Calculated properties

1. Mo3 V5 (P4/mmm, no. 123): HSE06 (remark: doubtful: it includes the strain energy of another functional's geometry) E_form -0.11 eV/atom
2. Cl6 K1 Li1 Mn1 (P312, no. 149): HSE06 theoretical electronic band gap 2.43 eV